{"compound": "monolayer of MoS2", "system": "recoil ejection of S from the surface, kick 50° from the outward normal at a random open azimuth to the S atom, which has 3 S-Mo bonds to the surface and is outermost, 1.40 nm² cell at 0 K", "method": "r²SCAN", "mean length of its S-Mo bonds to the surface (before the kick) [Å]": 2.40, "Bader charge on the kicked S atom before the kick [e]": -0.57, "mean Bader charge ⟨q_Mo⟩ of its bonding partners before the recoil [e]": 1.13}